Compound & Symmetry & System & Functional & Remark & Result & measured \\
\hline
In3Cu & P3m1, trigonal & - & r2SCAN meta-GGA & - & calculated bandgap energy 0.00 eV & - \\
ZnBa2F6 & I4/mmm, tetragonal & ε_biax = -2% in the (110) plane & DD-RSH-CAM & - & calculated direct band gap 11.31 eV & - \\
zinc molybdate & P2/c, monoclinic & - & DFT (PBEsol) & - & calculated bandgap energy 2.14 eV & band gap = 3.22 eV (wolframite) \\
CsBH2F2 & Imm2, orthorhombic & - & HSE06+BSE & - & binding energy of the lowest Q = 0 exciton 2.048 eV; lowest bright exciton energy 4.705 eV; n(589 nm) with excitonic effects 1.505 & - \\
Mg5SrGe2O & Cm, monoclinic & - & DFT (PBEsol) & - & mean atomic volume 19.7 A^3/atom & - \\
CoY3Te & P2_1/m, monoclinic & - & r2SCAN meta-GGA & - & mean atomic volume 26.0 A^3/atom & - \\
Cu2MgCaP2 & P-3m1, trigonal & - & MACE-MPA-0 (machine-learned potential) & - & isotropic shear modulus μ (Hill approximation) 33.86 GPa; Hill-averaged Young's modulus 88.12 GPa; C11 166.0 GPa; C12 68.79 GPa; C13 41.61 GPa; C33 82.20 GPa & - \\
GaNi2S3 & Cc, monoclinic & - & r²SCAN-L & - & density of states N(E) averaged over approximately EF ± 0.4 eV 0.820 states/eV per atom & - \\
RhCuTi4 & P4/mmm, tetragonal & - & r2SCAN meta-GGA & - & spectral reflectance at 589 nm 61.57 %; 589 nm refractive index 3.631; k (589 nm) 4.043; 193 nm refractive index 1.085; k (193 nm) 2.419 & - \\
K2WCl4I2 & I4/mmm & - & DFT-LDA & - & heat of formation -1.34 eV atom⁻¹ & - \\
KHgSe & C2/m & on the lattice of KHgS & DFT (PBEsol) & doubtful & mean clamped-ion dielectric constant 7.442; directionally averaged long-wavelength refractive index 2.728 & - \\
Ni4Pt4Fe & I4/mmm, tetragonal & uniaxial strain ε = -0.8% along [100] & PBEsol+DMFT & - & calculated bandgap energy 0.00 eV & - \\
PdCo3Fe & Imm2, orthorhombic & - & DFT (PBEsol) & - & heat of formation 0.06 eV atom⁻¹ & - \\
CoLa2MgO6 & R-3, rhombohedral & uniaxial strain ε = -0.8% along [0001] & PBEsol+DMFT & - & maximum long-time d-shell magnetic moment in the paramagnetic phase 0.979 Bohr magnetons; largest unscreened (instantaneous) d-shell local moment 1.528 Bohr magnetons & - \\
C6H11NSe5 & P1, triclinic & pressure: 8 GPa & HSE06+D3 & - & calculated bandgap energy 1.70 eV & - \\
InGa3N2As2 & Cm & at 3 GPa & PET-MAD-S 1.6 (machine-learned potential) & - & mean atomic volume 17.2 A^3/atom & - \\